DFT results

LAK on r2SCAN geometries gives an O atom (bonded to 3 In and 1 Zn; 2.82 Å from the defect) at an O vacancy (charge 0; the missing O was bonded to 1 In and 2 Zn; nearest metals Zn at 1.9 Å, In at 1.9 Å, Zn at 2.3 Å, Ga at 2.8 Å and Ga at 3.0 Å) in amorphous InGaZnO4 (remark: such values missed their lab check; a learned potential made the glass) a ¹⁷O QCC (C_Q) of -2.63 MHz.